| formula | symmetry | case | theory | remark | result | measured |
|---|---|---|---|---|---|---|
| (101)-oriented B2 C2 Y1 surface | P4/mbm | 10.2 Å slab | DFT (PBEsol) | - | density of states N(E) averaged over approximately EF ± 0.2 eV 0.211 states/eV per atom | - |
| (001)-oriented rock-salt SnTe surface | - | 9.4 Å slab | WC | - | calculated lowest direct band-gap energy E_dir 0.299 eV | bulk SnTe (Fm-3m): band gap 0.3 eV (0 K) |
| Al2 Bi1 La1 O6 | R3 | - | r2SCAN meta-GGA | - | electron effective mass m* 0.37 m0 | - |
| (001)-oriented orthorhombic Ta3N5 surface | - | 10.3 Å slab | DFT-LDA | - | calculated lowest direct band-gap energy E_dir 1.302 eV | - |
| beta-GaS | P63/mmc | neutral Ga interstitial (Ga_i), Ga-rich limit, 32-atom supercell | PBEsol+D3(BJ) | doubtful: it includes the strain energy of another functional's geometry | formation energy E_f 1.4 eV | - |
| Mo1 S8 W3 | P-6m2 | Ta dopant on a W site (TaW) (site 1 of 2), x_Ta = 16.7% | DFT-LDA | - | calculated E_LUMO − E_HOMO 0.000 eV | - |
| Ti3MoN2 | Imm2 | neutral Ti interstitial, under -3% of biaxial strain in the (001) plane ({001} on the underlying tetragonal axes), 30-atom cell | DFT (PBE) | - | density of states N(E) averaged over approximately EF ± 0.4 eV 0.561 states/eV per atom | - |
| Mg3 O4 Zn1 | Pm-3m | Li dopant on a Zn site (LiZn), 1 out of 8 | r2SCAN+rVV10 | doubtful | total spin magnetic moment of the cell 0.259 μB; maximum spin magnetic moment on a single atom 0.010 μB | - |
| HfZrTaSe6 | P312 | sheet, 1 layer | PBE+D3(BJ) | - | formation energy per atom -1.0 eV atom⁻¹ | - |
| (010)-oriented O4 Si1 Ti1 surface | Cmmm | 6.2 Å slab | DFT-LDA | - | E_surf 1.1 J/m2 | - |
| 3C-SiC | - | - | PBE0@PBE | - | calculated band-gap energy 2.9 eV | band gap 2.4 eV (3C, zincblende, 298 K) |
| Ga1 N3 Sc2 | P-1 | - | DFT (PBE) | - | a-axis lattice constant 3.142 angstrom; b lattice parameter 5.457 angstrom; cell length c 8.241 angstrom | - |
| Ge1 O2 Sn1 | P4/nmm | neutral Ge antisite on the Sn site (GeSn), 32-atom host supercell | HSE06 hybrid DFT | - | calculated maximum gap around the Fermi energy 1.629 eV; calculated E_LUMO − E_HOMO 1.629 eV | - |
| (110)-oriented Ga1 Sn1 Te2 surface | P4/mmm | 12.2 Å slab | rev-vdW-DF2 | - | electron work function 4.7 eV | - |
| LiMnAs | P4/nmm | Sn substituting for As, 12.5% Sn | DFT (PBEsol) | not the ground state | density of states N(E) averaged over approximately EF ± 0.4 eV 0.622 states/eV per atom; spin polarization near the Fermi level -23.67 %; total spin magnetic moment of the cell 15.86 μB; maximum spin magnetic moment on a single atom 2.118 μB | - |
| S6 Sn2 Ti1 | C2/m | freestanding sheet, 1 ML | DFT-LDA | - | electron effective mass m* 0.69 m0 | - |